DFT results

Crystal & Space group & Functional & Remark & Energy of mixing from HfSnO4 and HfGeO4 in the P21/m structure [meV/atom] \\
\hline
Hf$_2$SnGeO$_8$ & Pm, #6 & PBE & doubtful: the cell and its end members may not have kept one structure & 45.16 \\